DFT results

PBE hop and exchange barriers with kinetic Monte Carlo run on Pd epilayer grown at 0.2 monolayers/s on a (100)-oriented Pd substrate at 380 K finished: fraction of atoms intermixed into the seed by exchange = 0.0 %